According to DFT-r2SCAN, Mg$_2$Ir$_2$P [P4/mbm] has a nearest neighbours (Ir–P) of 2.29 Å and a nearest neighbours (Mg–Ir) of 2.68 Å. According to r2SCAN+U, Ba$_2$Co(SeO$_3$)$_2$Cl$_2$ [Pnnm] has a nearest neighbours (Se–O) of 1.68 Å, a nearest neighbours (Co–O) of 2.08 Å, a nearest neighbours (Co–Cl) of 2.54 Å and a nearest neighbours (Ba–O) of 2.72 Å. At the DFT-r2SCAN level, Ca$_2$AuP [Amm2] shows a nearest neighbours (Au–P) of 2.79 Å, a nearest neighbours (Ca–P) of 3.00 Å and a nearest neighbours (Ca–Au) of 3.01 Å. At the r2SCAN+rVV10 level, Tl$_3$Pu$_3$TiS$_8$ [R$\bar{3}$m] shows a nearest neighbours (Ti–S) of 2.49 Å, a nearest neighbours (Pu–S) of 2.75 Å and a nearest neighbours (Tl–S) of 3.16 Å. At the DFT-r2SCAN level, PtP$_2$O$_7$ [P$\bar{1}$] shows a nearest neighbours (P–O) of 1.52 Å and a nearest neighbours (Pt–O) of 1.98 Å. According to r2SCAN+U, Ca$_3$Co$_2$O$_7$ [Cc] has a nearest neighbours (Co–O) of 1.75 Å and a nearest neighbours (Ca–O) of 2.25 Å. According to r2SCAN+U, KCdPuBr$_6$ [P$\bar{3}$1c] has a nearest neighbours (Cd–Br) of 2.79 Å, a nearest neighbours (Pu–Br) of 2.89 Å and a nearest neighbours (K–Br) of 3.30 Å. According to r2SCAN+rVV10, RbTlCdSe$_2$ [C2/m] has a nearest neighbours (Cd–Se) of 2.66 Å, a nearest neighbours (Tl–Se) of 2.97 Å and a nearest neighbours (Rb–Se) of 3.44 Å. At the DFT-r2SCAN level, SmGdO$_2$Cl$_2$ [P4mm] shows a nearest neighbours (Gd–O) of 2.28 Å, a nearest neighbours (Sm–O) of 2.30 Å and a nearest neighbours (Sm–Cl) of 3.08 Å. According to DFT-r2SCAN, Cu$_2$SbAs [Amm2] has a nearest neighbours (Cu–As) of 2.48 Å, a nearest neighbours (Cu–Cu) of 2.50 Å and a nearest neighbours (Cu–Sb) of 2.58 Å. According to DFT-r2SCAN, PaNp$_2$S$_6$ [Immm] has a nearest neighbours (Pa–S) of 2.75 Å and a nearest neighbours (Np–S) of 2.83 Å. According to r2SCAN+U+rVV10, CsCo$_2$ScCl$_8$ [C2/m] has a nearest neighbours (Co–Cl) of 2.21 Å, a nearest neighbours (Sc–Cl) of 2.47 Å and a nearest neighbours (Cs–Cl) of 3.49 Å. According to r2SCAN+rVV10, C$_7$H$_5$BrO$_2$ [C2/c] has a nearest neighbours (H–O) of 1.01 Å, a nearest neighbours (C–H) of 1.08 Å, a nearest neighbours (C–O) of 1.23 Å, a nearest neighbours (C–C) of 1.38 Å and a nearest neighbours (C–Br) of 1.90 Å. At the r2SCAN+rVV10 level, Sr2GeSe4 [P21] shows a nearest neighbours (Ge–Se) of 2.35 Å and a nearest neighbours (Sr–Se) of 3.11 Å. At the r2SCAN+rVV10 level, SnNSe [P2$_1$/c] shows a nearest neighbours (N–N) of 1.10 Å and a nearest neighbours (Sn–Se) of 2.68 Å. At the DFT-r2SCAN level, RaCaSn [Pnma] shows a nearest neighbours (Ca–Sn) of 3.29 Å and a nearest neighbours (Ra–Sn) of 3.68 Å. At the DFT-r2SCAN level, Sr3AgO4 [P4/mmm] shows a nearest neighbours (Sr–O) of 2.34 Å and a nearest neighbours (Ag–O) of 2.36 Å. According to DFT-r2SCAN, Ba$_3$SrMg$_4$ [P4/mmm] has a nearest neighbours (Sr–Mg) of 3.64 Å and a nearest neighbours (Ba–Mg) of 3.78 Å. According to r2SCAN+rVV10, K$_4$AmP$_2$S$_8$ [Ibam] has a nearest neighbours (P–S) of 2.03 Å, a nearest neighbours (Am–S) of 3.04 Å and a nearest neighbours (K–S) of 3.07 Å. According to DFT-r2SCAN, K$_4$Pb$_9$ [P2$_1$/m] has a nearest neighbours (Pb–Pb) of 3.09 Å and a nearest neighbours (K–Pb) of 3.59 Å. According to DFT-r2SCAN, CaMnCoSi$_2$ [I$\bar{4}$m2] has a nearest neighbours (Co–Si) of 2.35 Å, a nearest neighbours (Mn–Si) of 2.35 Å and a nearest neighbours (Ca–Si) of 3.06 Å. According to DFT-r2SCAN, FePt$_{12}$Ga$_3$ [P4/mmm] has a nearest neighbours (Fe–Pt) of 2.74 Å, a nearest neighbours (Pt–Pt) of 2.74 Å and a nearest neighbours (Pt–Ga) of 2.75 Å. According to DFT-r2SCAN, MgMn$_2$RuC [P4/mmm] has a nearest neighbours (Ru–C) of 2.01 Å, a nearest neighbours (Mn–C) of 2.02 Å and a nearest neighbours (Mg–Mn) of 2.85 Å. At the DFT-r2SCAN level, CaB2O4 [Cc] shows a nearest neighbours (B–O) of 1.33 Å and a nearest neighbours (Ca–O) of 2.41 Å. At the r2SCAN+rVV10 level, C$_{10}$H$_6$Cu$_2$N$_4$ [C2/c] shows a nearest neighbours (C–H) of 1.08 Å, a nearest neighbours (C–N) of 1.17 Å, a nearest neighbours (C–C) of 1.38 Å and a nearest neighbours (Cu–C) of 1.83 Å. At the r2SCAN+rVV10 level, C$_{16}$H$_{13}$FN$_2$O$_6$ [P2$_1$] shows a nearest neighbours (H–N) of 1.03 Å, a nearest neighbours (C–H) of 1.08 Å, a nearest neighbours (C–O) of 1.21 Å, a nearest neighbours (C–F) of 1.34 Å, a nearest neighbours (C–C) of 1.35 Å and a nearest neighbours (C–N) of 1.37 Å. According to DFT-r2SCAN, ZrTiAs$_2$ [P6$_3$mc] has a nearest neighbours (Ti–As) of 2.54 Å and a nearest neighbours (Zr–As) of 2.68 Å. At the DFT-r2SCAN level, Ta5Rh4Ir [P4/mmm] shows a nearest neighbours (Ta–Rh) of 2.78 Å and a nearest neighbours (Ta–Ir) of 2.79 Å. At the DFT-r2SCAN level, Sr$_2$Pt$_5$Ga$_4$ [Fmmm] shows a nearest neighbours (Pt–Ga) of 2.50 Å and a nearest neighbours (Sr–Ga) of 3.27 Å. According to DFT-r2SCAN, Li$_2$YPuF$_8$ [I$\bar{4}$] has a nearest neighbours (Li–F) of 1.89 Å, a nearest neighbours (Y–F) of 2.25 Å and a nearest neighbours (Pu–F) of 2.36 Å. According to DFT-r2SCAN, MgCdS$_2$ [I$\bar{4}$2d] has a nearest neighbours (Mg–S) of 2.45 Å and a nearest neighbours (Cd–S) of 2.55 Å. According to DFT-r2SCAN, Ti2Nb3Zn2 [C2/m] has a nearest neighbours (Zn–Zn) of 2.62 Å, a nearest neighbours (Nb–Zn) of 2.71 Å, a nearest neighbours (Nb–Nb) of 2.76 Å and a nearest neighbours (Ti–Zn) of 2.76 Å.